Simulation summary

interstitial O near the interface of amorphous ZrO2 on amorphous SiO2, 0.6 Å into the amorphous ZrO2 from interface 1, bonded to 2 O at charge +2, bonded to 2 Si + 1 Zr at charge -2 by HSE06 (remark: one site in one model; a metastable level; the defect moves or rebonds away from this site; this method missed its lab check; includes rebonding) => vertical defect level above the valence band edge of amorphous ZrO2, charge state +1 to 0 3.40 eV, relaxation energy after the vertical transition from charge +1 to 0 1.83 eV, mass-weighted atomic displacement on charge capture or emission, ΔQ (+1/0) 15.7 amu^½ Å